{"compound": "InCuCl4", "space_group": "C2/m", "method": "rev-vdW-DF2", "mean electron effective mass [m_e]": 0.52}
{"compound": "Ti3Pd5", "space_group": "P4/mmm", "method": "PBEsol", "density of states within about 0.2 eV of the Fermi level [states/eV per atom]": 0.669, "shear modulus (Hill average) [GPa]": 44.55, "Young's modulus (Hill average) [GPa]": 123.7, "elastic constant C11 [GPa]": 211.0, "elastic constant C12 [GPa]": 197.4, "elastic constant C13 [GPa]": 135.7}
{"compound": "Ta3SBr7", "space_group": "Cm", "system": "-3% uniaxial deformation along [010]", "method": "HSE12", "computed smallest direct gap [eV]": 1.952, "median energy of the optical transitions [eV]": 6.958}
{"compound": "MoTa4", "space_group": "R-3m", "method": "PBEsol+DMFT", "largest lasting moment of a d shell in the paramagnet [μB]": 0.090, "largest instantaneous moment of a d shell [μB]": 1.718, "mass enhancement of the quasiparticles": 1.014}
{"compound": "NiVNb2", "space_group": "Ama2", "system": "uniaxial ε_[010] = +1.6%, ε⊥ = 0", "method": "r²SCAN+SOC", "density of states within about 0.2 eV of the Fermi level [states/eV per atom]": 1.300}
{"compound": "Mn2WGe", "space_group": "P4/mmm", "system": "ε_biax = +2.25% in the (001) plane, all other strains zero", "method": "SCAN", "reflectance at 589 nm [%]": 63.80, "refractive index at 589 nm": 4.660, "extinction coefficient at 589 nm": 4.411, "refractive index at 193 nm": 1.533, "extinction coefficient at 193 nm": 2.988}
{"compound": "Cs2FeBrF6", "space_group": "I4/mmm", "system": "-2.4% uniaxial strain along [110]", "method": "MACE-MPA-0 (machine-learned potential)", "energy relative to the unstrained cell [meV/atom]": 1.241, "uniaxial stress, positive in tension [GPa]": -0.812}
{"compound": "IrSi2", "space_group": "Fm-3m", "method": "BLYP", "formation energy [eV/atom]": -0.35}
{"compound": "Ga7N3As3Sb", "space_group": "Imm2", "system": "-1% uniaxial deformation along [100]", "method": "HSE06", "computed band gap [eV]": 0.00}
{"compound": "GaCuSr2", "space_group": "R3m", "method": "PBEsol", "volume [Å³/atom]": 32.2}
{"compound": "AuLaSe2", "space_group": "Pnnm", "method": "MACE-MPA-0 (machine-learned potential)", "volume [Å³/atom]": 28.8}
{"compound": "InNi2", "space_group": "Fd-3m", "method": "PET-OMat-S (machine-learned potential)", "formation energy [eV/atom]": -0.04}
{"compound": "TiRu4Al3", "space_group": "P4/mmm", "method": "r2SCAN", "lattice constant a [Å]": 6.003, "lattice constant c [Å]": 3.014, "density [g/cm³]": 8.152, "mean distance to the nearest neighbour [Å]": 2.593}
{"compound": "Ga2CuTe4", "space_group": "P-42m", "method": "rMS-RPBEl", "volume [Å³/atom]": 30.0}
{"compound": "Hg3Sn3Se5Te", "space_group": "P3m1", "method": "PBEsol", "formation energy [eV/atom]": -0.28}
{"compound": "Sn7Ge7Si2", "space_group": "P3m1", "system": "-2% biaxial strain parallel to (10-10)", "method": "r2SCAN", "volume [Å³/atom]": 26.8}
{"compound": "C4H16Cl6N2Pt", "space_group": "Immm", "system": "8 GPa", "method": "HSE06+BSE", "remark": "doubtful: the result may have an error that comes from the set-up or the analysis", "energy of the lowest bright exciton [eV]": 2.414}
{"compound": "PdO2F2", "space_group": "P-1", "method": "LDA", "remark": "doubtful: it includes the strain energy of another functional's geometry", "formation energy [eV/atom]": -0.97}
{"compound": "tellurite (TeO2)", "system": "uniaxial ε_[001] = +1.6%, ε⊥ = 0", "method": "r²SCAN+D3(BJ)", "hole mass (harmonic mean over directions) [m_e]": 0.885}
{"compound": "N2O", "space_group": "Pnma", "system": "at 4 GPa", "method": "HSE06+D3", "lattice constant a [Å]": 5.602, "lattice constant b [Å]": 5.180, "lattice constant c [Å]": 5.108, "density [g/cm³]": 1.972, "mean distance to the nearest neighbour [Å]": 1.143, "shortest distance from O to its first shell of neighbours [Å]": 1.185, "experimental value": "N2O (solid, Pa-3) at ambient pressure: density 1.605 g/cm³ (78 K)"}
{"compound": "CePt4In", "space_group": "F-43m", "system": "+1% biaxial strain in the (001) plane", "method": "r2SCAN", "density of states within about 0.2 eV of the Fermi level [states/eV per atom]": 0.776, "energy relative to the unstrained cell [meV/atom]": 2.499, "mean in-plane stress, positive in tension [GPa]": 2.104}
{"compound": "Hg2Sn4S3Te3", "space_group": "Pm", "system": "1 GPa", "method": "HSE06", "volume [Å³/atom]": 29.1}
{"compound": "Sn3Te4", "space_group": "C2/m", "method": "MACE-MPA-0 (machine-learned potential)", "remark": "doubtful", "lowest optical phonon at the zone centre (negative if imaginary) [cm⁻¹]": 29.66}
{"compound": "Ta3W4", "space_group": "R3m", "method": "vdW-DF3-opt1", "computed band gap [eV]": 0.00}